First-principles data

With rev-vdW-DF2//r2SCAN+rVV10, we obtain for the reaction O-H* + GeH4 → O-GeH3* + H2 on a-Al$_{2}$O$_{3}$ (7.2 OH/nm²) (surface cell area 1.11 nm²) (remark: r2SCAN+rVV10 missed its lab check on barriers; a higher saddle may lie on the way; a lower path may exist; one patch of a glass that a learned potential made; other bonds change too; the slab has a lower form) a TS energy relative to separated reactants of 1.30 eV.
Calculations on the reaction Cl* + H* → HCl(g) (recombinative desorption) at the two atoms of one dimer (Si-Cl and Si-H) on otherwise H-covered Si(001)-2×1 under +1.5% in-plane strain (2.44 nm² supercell) with r2SCAN+rVV10 (remark: not checked against measurements; a bare dimer is flat rather than buckled in some state; on this stretched face a flat dimer may be lower) yield a reaction energy ΔE$_{r}$ to the isolated products of 3.06 eV.
Calculations on OsOCl → OsO + Cl (gas phase) with B2GP-PLYP-D3(BJ)//ωB97X-D3(BJ) (remark: not checked against measurements; a ground state's spin is unsure; lacks the spin-orbit correction) yield a BDE at 0 K of 4.53 eV.
Calculations on Al_Ca–V_Ca defect complex in Al2 Ca1 in Fd-3m with RPBE + transition-state theory with r2SCAN vibrations (remark: the same calculation in r2SCAN missed its lab check on diffusion in compounds) yield a lg D of the migrating defect, D in cm² s⁻¹, 300 °C of -11.5.